Calculated properties

| Formula | Symmetry | System | Functional | Remark | Result |
|---|---|---|---|---|---|
| CuAu-ordered GaAlAs2 | P-4m2 | interstitial Ni, an ordered alloy | G0W0 from r²SCAN + r²SCAN relaxation energies | a lower state may be missing; less sure for a partly filled d or f shell; not converged with the cell's size; not checked against measurements | trap level Et − Ev (+/0) 0.56 eV |
| Ge(100)(2×1) with 0.5 ML OH and 0.5 ML H paired on each dimer, with OH confined to one side of the row | - | Zr atom (in Cl3Zr; bonded to 3 Cl, and to 2 O of the surface) of the adsorbed product of the step O-H* + ZrCl4 → O-ZrCl3* + HCl, coverage 0.78 per nm² | r²SCAN on r²SCAN+rVV10 geometries | the product may have lower forms; less sure, as electrons probably drifted into a level that the hole pulls down | Bader charge on Zr in the core-hole state, including the charge of the hole 2.39 e; Bader electron gain ΔN of the adsorbate in response to core ionization (overestimates the transferred charge) 0.49 |
| •Ge≡O3 defect near the GeO2/Ge(001) interface | - | 3.7 Å into the amorphous GeO2 from interface 2, total charge 0, reaction: Ge-Cl + H2O → Ge-OH + HCl | r²SCAN + transition-state theory with a kT/h prefactor | one path at one site in one model; an end point may not be fully relaxed; not checked against measurements | log10 of the forward rate constant (s⁻¹) from the ZPE-corrected barrier at 125 °C 6.5; log10 of the forward rate constant (s⁻¹) from the ZPE-corrected barrier at 400 °C 9.3; log10 k_−1 (k_−1 in s⁻¹, reverse step, ZPE-corrected) at 125 °C 1.4; log10 k_−1 (k_−1 in s⁻¹, reverse step, ZPE-corrected) at 400 °C 6.3 |
| the reaction HCOOH* + F* → HCOO* + HF* on Rh(111) precovered with 9.9 F per nm² | - | 1.01 nm² cell | r²SCAN+rVV10//rev-vdW-DF2 | not checked against measurements; an adsorbed state may be short-lived; the slab's lower magnetic state isn't used | reaction energy with each species adsorbed separately -0.74 eV |
| atomic Al adsorbed on Al/Rh-terminated RhAl(110) precovered with 8.9 O per nm² | - | 1.01 nm² cell | rev-vdW-DF2 | the surface itself rearranges; may include a further rebuilding of the surface | shortest Al(adsorbate)–Al(surface) bond length 2.61 Å; closest Al(ads)–Rh(surf) contact 2.76 Å |
| an O vacancy near the interface of SiO2 on relaxed Si0.25Ge0.75(001) | - | 2.9 Å into the amorphous SiO2 from interface 2, at a site bonded to 2 Si | DFT-HSE06 | one site in one model; one charge is only metastable; this method missed its lab check | Fermi level position above the Si0.25Ge0.75 VBM where the stable charge state changes between +2 and +1 -0.27 eV; E_CBM(Si0.25Ge0.75) − ε(+2/+1) 1.10 eV; Fermi level above the amorphous SiO2 VBM at which charge states +2 and +1 have equal formation energy 4.11 eV; (+2/+1) charge transition level below the CBM of amorphous SiO2 3.36 eV; Fermi level position above the Si0.25Ge0.75 VBM where the stable charge state changes between +2 and 0 -1.68 eV; E_CBM(Si0.25Ge0.75) − ε(+2/0) 2.51 eV |
| β-Si3N4(10-10) surface with 4.5 NH2 and 4.5 NH groups per nm² | - | C atom (bonded to 3 H and Al; C-Al 1.96 Å) of intact adsorbed AlMe2Cl, coverage 0.76 per nm² | HSE06 ΔSCF on r²SCAN+rVV10 geometries | its lab check passed, but had no case like this | binding energy Eb of the carbon 1s level with respect to the vacuum level of the surface without adsorbates (calibrated to one measured line) 287.71 eV |
| gaseous Ti(MeCp)I3 | - | name: triiodo(methylcyclopentadienyl)titanium | binary-encounter-Bethe (BEB) theory on G0W0 levels//ωB97X-D3(BJ) | not checked against measurements | peak electron-impact TICS 35.1 Å²; electron kinetic energy at the ionisation cross-section peak (E_peak) 61 eV |
| (2×2)-O_hcp/Ru(0001) at θ_O = 0.25 | - | Br atom (bonded to Ti, and to Ru of the surface) of intact adsorbed TiBr4, coverage 0.99 per nm² | r²SCAN ΔSCF on r²SCAN+rVV10 geometries | not checked against measurements; partly dissociated, with a bond stretched by over 18%; at best metastable, as a reacted form is lower; a bond of the surface opens | ΔBE(Br 3d5/2) vs. Br bonded to Ti in TiBr4(g) (adsorbate-free surface work function Φ added) -2.13 eV; Br 3d5/2 BE shift, initial-state part (adsorbate-free surface WF added, reference: Br bonded to Ti in gas-phase TiBr4) 0.16 eV; electronic relaxation part of the work-function-corrected bromine 3d5/2 XPS shift vs. Br attached to Ti in TiBr4 vapour (Φ of the adsorbate-free surface added) -2.29 eV |
| SiO2/Al0.25Ga0.75N (polar faces) | - | N atom (bonded to 1 Al at 1.88 Å and 3 Ga at 1.92 to 1.95 Å; 3.4 Å from the defect's centre; 3.9 Å into the Al0.25Ga0.75N from the interface at the metal face (0001) of Al0.25Ga0.75N) at a Ga dangling bond (backed by three N) with Si in place of the Ga (charge 0; 0.5 Å into the Al0.25Ga0.75N from the interface at the metal face (0001) of Al0.25Ga0.75N) in a stack | PBEsol ΔSCF on HSE06 geometries | atoms' shifts narrowly missed their lab check; one small model of the interface | N 1s core-level shift relative to the mean binding energy inside defect-free Al0.25Ga0.75N -0.08 eV; ΔE_init(N 1s) relative to the mean binding energy inside defect-free Al0.25Ga0.75N -0.17 eV; core-hole relaxation part of the N 1s chemical shift with respect to the mean line inside the defect-free Al0.25Ga0.75N 0.09 eV |
| a free-standing (011) film of 8 cation layers cut from non-polar orthorhombic (Pbcn) HfO2 | - | indexed on a 4.9 × 5.7 × 5.2 Å cell, with 3 H2O taken up on each face per 38 Å² cell | one-shot HSE06 on r²SCAN+rVV10 orbitals and geometries | not checked against measurements; sensitive to the arrangement of H; the k-mesh can miss a band edge | χ (bulk CBM, two-surface average) 0.85 eV |
| clean β-Ga2O3(010) slab | - | ordered monolayer of the thiol C4H10S (R-SH → RS* + H*, R = butyl, H* on a surface anion) | r²SCAN+rVV10 on rev-vdW-DF2 geometries | this kind of calculation missed its lab check | molecular areal density of lowest energy per molecule (candidates 1.46, 2.91 and 4.37) 1.46 molecules/nm² |
| amorphous indium zinc oxide with an atomic In:Zn ratio of 1:3 | - | O atom (bonded to 1 In and 3 Zn; 3.72 Å from the defect) at interstitial H (charge -1; as a hydroxyl; nearest metals Zn at 2.3 Å, Zn at 2.4 Å, Zn at 2.5 Å, Zn at 2.5 Å and Zn at 2.5 Å) | DFT-r2SCAN | not checked against measurements; a learned potential made the glass; it may ionize in a larger cell; metals trap two of the electrons, and in HSE06 such forms are almost never as stable as charge +1; without the cell's charged background, about 0.2 eV higher per unit of positive charge; with the core hole its sign may differ | initial-state ΔBE(O 1s) vs. the O mean in the defect-free film 0.14 eV; initial-state chemical shift of the O 1s XPS binding energy from the same atom's defect-free value 0.27 eV |
| AlMo3 | Pm-3n | Cr3Si-type structure, in shear on (001) along [010], other stresses relaxed | RPBE | - | true shear stress τ at γ = 21% 18.0 GPa; true shear stress τ at γ = 24.5% 19.7 GPa; true shear stress τ at γ = 28% 20.9 GPa; true shear stress τ at γ = 31.5% 21.4 GPa; true shear stress τ at γ = 35% 21.3 GPa; true shear stress τ at γ = 38.5% 20.6 GPa |
| α-quartz SiO2(10-10) with 7.6 vicinal silanols per nm², after replacing 7.6 OH per nm² by F | - | reaction OH(surface) + 1/2 F2(g) → F(surface) + 1/2 O2(g) + 1/2 H2(g), 1.31 nm² cell | HSE06//r²SCAN+rVV10 | not checked against measurements | average reaction energy from zero to this coverage -0.52 eV |
| boundary diffusion of In along the commensurate (coincidence) Cu(111)/3C-SiC(111) interface, Si termination | - | matched at 13:9 surface cells, rotated by 13.9°, SiC strained by -1.4% and -1.4% | DFT-PBEsol | the same calculation in r2SCAN missed its lab check; an idealized interface | relative energy of substitutional In, referenced to the most stable In state there 0.00 eV; energy difference between the substitutional In–vacancy pair on Cu sites and the most stable state of In there 0.79 eV |
| gaseous SiFI2 | - | name: fluorodiiodosilyl radical | G0W0@ωB97X-D3(BJ)//ωB97X-D3(BJ) | not checked against measurements | vertical ionization energy from occupied level 1 (counted from the HOMO, degenerate levels as one) 8.8 eV; vertical ionization energy from occupied level 2 (counted from the HOMO, degenerate levels as one) 10.0 eV; vertical ionization energy from occupied level 3 (counted from the HOMO, degenerate levels as one) 10.3 eV; vertical ionization energy from occupied level 4 (counted from the HOMO, degenerate levels as one) 10.8 eV; vertical ionization energy from occupied level 5 (counted from the HOMO, degenerate levels as one) 11.3 eV; vertical ionization energy from occupied level 6 (counted from the HOMO, degenerate levels as one) 11.8 eV |
| InGaZnO4 | P2/m | Tc on Ga's site, Ga and Zn ordered in rows, charge 0, spin 2, about Cs symmetry | PBEsol on HSE06 geometries | - | spin population summed over all Ga atoms 0.06 electrons; spin population summed over all In atoms 0.03 electrons; spin population summed over all O atoms 0.85 electrons; spin population summed over all Tc atoms 2.96 electrons; spin population summed over all Zn atoms 0.09 electrons |
| interstitial gallium near the interface between amorphous HfO2 and the underlying amorphous InGaZn4O7 | - | 0.1 Å into the amorphous HfO2 from interface 2, bonded to 5 O at charge +3, bonded to 5 O at charge +1 | DFT-HSE06 | one site in one model | spin-only total magnetic moment of the supercell, charge state +3 0.00 μ_B; Ga–O bond length, the shortest bond of the Ga atom, in charge state +3 1.871 Å; intrinsic atomic orbital charge, Ga atom, q = +3 1.03 e |
| gaseous GaCl(OH2) | - | name: aquachlorogallium | binary-encounter-Bethe (BEB) theory on G0W0 levels//ωB97X-D3(BJ) | not checked against measurements | electron kinetic energy at the ionisation cross-section peak (E_peak) 72 eV |
| the reaction Ti(N(CH3)2)4* + H* → Ti(N(CH3)2)3* + HN(CH3)2* on Si-terminated C54-TiSi2(111) precovered with 13.2 H per nm² | - | 1.82 nm² cell | optB88-vdW//rev-vdW-DF2 | the same calculation in rev-vdW-DF2 missed its lab check on clean surfaces' barriers; the surface itself rearranges; the layer rearranges into a lower form than its reference; the layer has a lower arrangement that the search missed; the search may have missed a lower arrangement of the layer; may include a further rebuilding of the surface | Ea relative to separately adsorbed reactants 2.04 eV |
| AlV2C | P63/mmc | vacancy-assisted Ir migration, on Al's site, paired with a vacancy of Al | optB86b-vdW on r²SCAN geometries | not checked against measurements; activation energies built on it missed their lab check | in-plane migration barrier, (001) plane 1.10 eV; highest saddle-point energy for solute jumps, relative to the most stable solute–vacancy pair 1.10 eV |
| single V atom on Se-deficient freestanding monolayer GaSe, one Se atom removed from the top surface | - | where it lands from above, in a periodic sheet of 63 atoms | HSE06+rVV10 on r²SCAN+rVV10 geometries | - | highest occupied eigenvalue aligned to the electrostatic vacuum potential on the atom's side -5.26 eV; absolute LUMO level on the vacuum scale, atom side -3.82 eV |
| a bilayer of α-In2Se3-type In2S3 (fourfold side down) on α-In2Se3-type In2S3 (fourfold side up) midway between AcBbA BcCaB and AcBbA CaAbC stacking | - | at +4% biaxial strain, sites lettered from the bottom, anions in capitals | rev-vdW-DF2 | not checked against measurements | interlayer sliding energy measured from the AcBbA BcCaB registry 27.98 meV per unit cell; interlayer distance between facing atomic planes 3.044 Å |